Calculated properties

RuCp2 adsorbed on amorphous SiO2 with 4.1 Si-CH3 per nm² (molecularly adsorbed at 0.69 per nm²) was studied in r²SCAN+rVV10 (remark: not checked against measurements; one small patch, and a learned potential made the glass), where its adsorption energy, negative when adsorption is favourable equals -0.52 eV.

An In atom (bonded to 4 O; 3.65 Å from the defect) at an O vacancy (charge 0; the missing O was bonded to 1 In, 2 Ga and 1 Zn; nearest metals In at 1.2 Å, Ga at 1.7 Å, Ga at 2.3 Å, Zn at 2.6 Å and In at 3.6 Å) in amorphous InGaZnO4 (cooled at 270 K/ps) was studied in LAK on r²SCAN geometries (remark: such values missed their lab check, which had only other elements; a learned potential made the glass), where its nuclear quadrupole interaction constant C_Q(¹¹⁵In) equals 192 MHz.